Computed values

Within DFT-LDA, LiMgIn2 in F-43m is found to have a near-Fermi-level density of states (DOS, window half-width ≈ 0.2 eV) of 0.495 states/eV per atom and a Fermi-surface average of v_F of 9.215 10⁵ m/s.
Within DFT (PBE), Mg14GaSb in P-6m2 is found to have a calculated energy band gap of 0.00 eV.
Within PET-OMat-S (machine-learned potential), Ni4Ir4Ge3Si5 in #6 is found to have an average volume per atom of 14.0 A^3/atom.
alpha-NaAlO2 in R-3m was studied in DFT (PBE), where its ε(0) equals 8.8.